Simulation summary

At the r2SCAN+rVV10 level, the (001) surface of BiNiSe (P213) (12.3 Å film) shows a work function of 4.48 eV.
According to r²SCAN, the (010) surface of CoGaZr2 (P21/m) (11.3 Å film) has a work function of 3.89 eV.
According to GGA-PBEsol, the (010) surface of Ga2O7V2 (C2/m) (8.5 Å film) has a work function of 4.71 eV.
According to r2SCAN+SOC, the (10-10) surface of BiCu3Sn2 (P63/mmc) (10.9 Å film) has a work function of 4.38 eV.
According to OFR2, the (110) surface of CoInIrSc (F-43m) (8.9 Å film) has a work function of 4.16 eV.
According to SCAN+rVV10, the (10-10) surface of AlTaTi (P63/mmc) (7.9 Å film) has a work function of 4.01 eV.
According to GGA-PBEsol, a sheet of ZrTi2Se6 has a work function of 5.41 eV.
According to GGA-PBEsol, the (010) surface of Ag2Ba4N (P21/m) (7.7 Å film) (remark: doubtful: the cells may differ in a second way, such as a distortion that only some of them made, so their differences needn't come from the stated change) has a work function of 2.26 eV.
At the HSE level, the (11-20) surface of NaFeH3 (P63/mmc) (7.5 Å film) (remark: doubtful: the cells may be in different spin or electronic states, so their differences needn't come from the stated change) shows a work function of 3.33 eV.
According to r²SCAN, the (010) surface of Ag4CuIn (Amm2) (8.8 Å film) has a work function of 4.04 eV.
At the HSE level, the (100) surface of InPSr (Pnma) (11.1 Å film) (remark: doubtful: this k-mesh is coarse for a metal) shows a work function of 3.96 eV.
At the HSE level, the (001) surface of TaV5W6 (Immm) (6.5 Å film) shows a work function of 5.02 eV.
According to GGA-PBEsol, the (110) surface of Ag2BaY (P4/mmm) (5.3 Å film) has a work function of 2.67 eV.
According to TM, the (100) surface of Sc2Co2Si (Immm) (3.8 Å film) has a work function of 3.68 eV.
At the r²SCAN level, a (0001) thin film of Hf2Se (about 12 Å thick) shows a work function of 4.15 eV.
According to r²SCAN, the (100) surface of AsSr2 (I4/mmm) (7.1 Å film) has a work function of 2.56 eV.
According to GGA-PBEsol, a phosphorus atom occupying a sulfur lattice site (site 3 of 5) in a sheet of ordered Hf0.6Ti0.4S2 (1 in 20) (remark: doubtful) has a work function of 6.13 eV.
According to vdW-DF2, the (110) surface of FeGaIrTi (F-43m) (8.4 Å film) has a work function of 4.89 eV.
At the HSE12s level, the (10-10) surface of Al3CoLa3Sn2 (P-62m) (6.4 Å film) shows a work function of 3.57 eV.
According to GGA-PBEsol, the (100) surface of GeNbNi (Pnma) (6.2 Å film) has a work function of 4.78 eV.
According to DFT-LDA, the (10-11) surface of NOTi6 (P-31c) (8.0 Å film) has a work function of 2.78 eV.
At the HISS level, the (110) surface of NaCl-type HRu (9.8 Å film) shows a work function of 4.09 eV.
At the rev-vdW-DF2 level, the (010) surface of S2SiTe3Y6 (C2/m) (12.2 Å film) shows a work function of 3.06 eV.
According to GGA-PBEsol, a (10-10) thin film of GeNi (about 10 Å thick, with Pd for the outermost Ni) has a work function of 4.72 eV.